First-principles data

yttrium scandate (YScO3) (Ibca, No. 73), (101) surface plane, outermost layer ScO2, subsurface O and, on the other side, outermost layer YO2, subsurface O by DFT-r2SCAN => γ_avg 1.32 J/m2, occupied surface-state energy relative to the VBM 0.25 eV, unoccupied surface-state position below the conduction band edge 0.63 eV, mean tensile surface stress averaged over in-plane directions 0.5 N/m
AlBa2O6Sb (Fm-3m, No. 225), (100) surface plane, outermost layer AlSbO4, subsurface Ba2O2 and, on the other side, outermost layer Ba2O2, subsurface AlSbO4 by DFT-r2SCAN => γ_avg 1.25 J/m2, occupied surface-state energy relative to the VBM 0.67 eV, unoccupied surface-state position below the conduction band edge 0.80 eV, mean tensile surface stress averaged over in-plane directions 2.7 N/m